{"formula": "orthorhombic La6Ga2Ge", "sg": "Immm", "xc": "DFT-r2SCAN", "N(E_F) [per eV per atom]": 0.87}
{"formula": "orthorhombic VNiGe", "sg": "Pnma", "xc": "DFT-r2SCAN", "N(E_F) [per eV per atom]": 0.15}
{"formula": "cubic Ba3Ir4Ga4", "sg": "I-43m", "xc": "DFT-r2SCAN", "N(E_F) [per eV per atom]": 0.82}
{"formula": "tetragonal Zr4MoAl3", "sg": "P4/mmm", "xc": "DFT-r2SCAN", "N(E_F) [per eV per atom]": 0.55}
{"formula": "orthorhombic Ca3PtN", "sg": "Pnma", "xc": "DFT-r2SCAN", "N(E_F) [per eV per atom]": 0.52}
{"formula": "hexagonal CaTaGe3", "sg": "P63/mmc", "xc": "DFT-r2SCAN", "N(E_F) [per eV per atom]": 0.23}
{"formula": "orthorhombic Nb14RhIr", "sg": "Cmmm", "xc": "DFT-r2SCAN", "N(E_F) [per eV per atom]": 0.85}
{"formula": "CaGaSi", "sg": "I41md", "xc": "DFT-r2SCAN", "N(E_F) [per eV per atom]": 0.35}
{"formula": "Ba2Eu2BiAsO", "sg": "I4mm", "xc": "r²SCAN+rVV10", "N(E_F) [per eV per atom]": 0.11}
{"formula": "tetragonal Zr5Al2Sb", "sg": "I4/mcm", "xc": "DFT-r2SCAN", "N(E_F) [per eV per atom]": 0.97}
{"formula": "orthorhombic Pd8Al2Sn", "sg": "Immm", "xc": "DFT-r2SCAN", "N(E_F) [per eV per atom]": 0.31}
{"formula": "tetragonal Ti2Pd2Zn", "sg": "P4/mbm", "xc": "DFT-r2SCAN", "N(E_F) [per eV per atom]": 0.52}
{"formula": "tetragonal Sr2Mg3GaSn4", "sg": "P-4m2", "xc": "DFT-r2SCAN", "N(E_F) [per eV per atom]": 0.21}
{"formula": "monoclinic Sc2RhGe2", "sg": "C2/m", "xc": "DFT-r2SCAN", "N(E_F) [per eV per atom]": 0.41}
{"formula": "hexagonal RhZn3", "sg": "P63/mmc", "xc": "DFT-r2SCAN", "N(E_F) [per eV per atom]": 0.36}
{"formula": "Sc3WRu4", "sg": "R-3m", "xc": "DFT-r2SCAN", "N(E_F) [per eV per atom]": 0.28}
{"formula": "tetragonal NbAgIn2", "sg": "P4/mmm", "xc": "DFT-r2SCAN", "N(E_F) [per eV per atom]": 0.25}
{"formula": "La3MgNi8", "sg": "R3m", "xc": "DFT-r2SCAN", "N(E_F) [per eV per atom]": 0.51}
{"formula": "monoclinic AgTi6S12", "sg": "C2/m", "xc": "DFT-r2SCAN", "N(E_F) [per eV per atom]": 0.36}
{"formula": "tetragonal PrMnGe", "sg": "P4/nmm", "xc": "DFT-r2SCAN", "N(E_F) [per eV per atom]": 0.061}
{"formula": "orthorhombic Y2RhIrSi2", "sg": "Pmc21", "xc": "DFT-r2SCAN", "N(E_F) [per eV per atom]": 0.36}
{"formula": "tetragonal Ce2NiN2", "sg": "I4/mmm", "xc": "DFT-r2SCAN", "N(E_F) [per eV per atom]": 0.64}
{"formula": "cubic ScMgPtGa", "sg": "F-43m", "xc": "DFT-r2SCAN", "N(E_F) [per eV per atom]": 0.45}
{"formula": "rhombohedral Pu2Al3Ge", "sg": "R-3m", "xc": "DFT-r2SCAN", "N(E_F) [per eV per atom]": 0.77}